Computed values

| formula | symmetry | case | theory | remark | highest zone-center phonon [cm-1] |
|---|---|---|---|---|---|
| AlCu | P4/mmm | -1% biaxial strain in the (110) plane | DFT (PBE) | without LO-TO splitting | 258 |
| Ge3Si5 | Amm2 | +1% biaxial strain in the (100) plane | GFN1-xTB (tight binding) | without LO-TO splitting | 426 |
| GaAlP2 | P3m1 | +1.6% uniaxial strain along [0001], other dimensions held | PET-MAD-S 1.6 (machine-learned potential) | without LO-TO splitting | 427 |
| Ca4BiAs | I4mm | - | DFT (PBEsol) | without LO-TO splitting | 229 |